With r²SCAN+rVV10, we obtain for a shorted capacitor of wurtzite ZnO (0001) between C-ended TaC(111) electrodes (8 cation planes thick, rock-salt TaC strained to fit the film, abrupt single-domain model, at the interface that the polarization points away from) (remark: not checked against measurements) a density of atomic contacts across the interface between film-side O and electrode-side C of 11.1 per nm², a minimum d(O–C) across the interface (film O, electrode C) of 1.50 Å and an avg. contact length, film O to electrode C of 1.50 Å.